Computed values

compound; space group; system; theory; remark; highest optical phonon frequency at Γ [cm⁻¹]
GeMn4Ru; Cmmm; -; MACE-MPA-0 (machine-learned potential); without LO-TO splitting; 219
Lu3NbO7; Cmcm; -; r²SCAN; without LO-TO splitting; 926
Ag7AuAl2Sb; Cm; -; MACE-MPA-0 (machine-learned potential); without LO-TO splitting; 214
AcLi2NaP2; P-3m1; -; GGA-PBEsol; without LO-TO splitting; 379
InNi4SbSn2; I4/mmm; -; GGA-PBEsol; without LO-TO splitting; 206
O9Sc2Sr3Zr; P-3m1; -; SevenNet-0 (machine-learned potential); without LO-TO splitting; 722
CSiSn3; Cm; -; SevenNet-l3i5 (machine-learned potential); without LO-TO splitting; 708
Nb8Ni3Pd; C2/m; -; MACE-MPA-0 (machine-learned potential); without LO-TO splitting; 213
MgNbVO6; Cm; -; PET-OMat-S (machine-learned potential); without LO-TO splitting; 875
CaScAgTe3; Cmcm; -; PET-OMAD-S (machine-learned potential); without LO-TO splitting; 219
Sr3Mg2Ag2Bi4; P-3m1; -; GGA-PBEsol; without LO-TO splitting; 226
layered perovskite lanthanum dititanate; P2_1; -; r2SCAN+D3(BJ); without LO-TO splitting; 802
USi3 (uranium trisilicide); Pm-3m; +1% (001) biaxial strain; GGA-PBEsol; without LO-TO splitting; 323
Co2Mn4PbSi; P-4m2; -; PET-OMat-S (machine-learned potential); "doubtful: it relaxed to a cell whose proportions differ from the given one's by over 8%; without LO-TO splitting"; 328
hcp Ru; P63/mmc; -0.8% biaxial strain in the (0001) plane; GGA-PBEsol; without LO-TO splitting; 262
Ni8W; I4/mmm; -; PET-OMat-S (machine-learned potential); without LO-TO splitting; 287
SrPdAs; P-6m2; -; AM05; without LO-TO splitting; 221
HgSTe3Zn3; R3m; -; PET-MAD-S 1.6 (machine-learned potential); without LO-TO splitting; 295
NbRh8; I4/mmm; -; PET-OMat-S (machine-learned potential); without LO-TO splitting; 217
Rb2Na2AuBr2Cl; P2/m; -; PET-OMat-S (machine-learned potential); without LO-TO splitting; 152
CoPSiO; Pmc21; -; PET-OMat-S (machine-learned potential); without LO-TO splitting; 971
AsBSn2; Cmcm; -; PET-OMAD-S (machine-learned potential); without LO-TO splitting; 1189
Ir10NbV; C2/m; -; GGA-PBEsol; without LO-TO splitting; 244
Cd3SSe4Zn2; R3m; -; MACE-MPA-0 (machine-learned potential); without LO-TO splitting; 266
CrIr7; Fm-3m; -; GGA-PBEsol; without LO-TO splitting; 217
B2NSb; -; 2D slab; r²SCAN; without LO-TO splitting; 1129
C16H8Br2P2O2; P2_1/c; -; r2SCAN+D3(BJ); "doubtful: the cells may differ in a second way, such as a distortion that only some of them made, so their differences needn't come from the stated change; without LO-TO splitting"; 3535
gamma-titanium aluminide; -; +2.25% strain along [110], no Poisson relaxation; GGA-PBEsol; without LO-TO splitting; 302
Al6MoW2; C222; -; EAM (force field); without LO-TO splitting; 306
Al2In3N3Sb2; Imm2; -; PET-OMat-S (machine-learned potential); without LO-TO splitting; 521
Au3GaSr; P4/nmm; -; GGA-PBEsol; without LO-TO splitting; 240
RbIrPO6; P312; -; MACE-MPA-0 (machine-learned potential); without LO-TO splitting; 694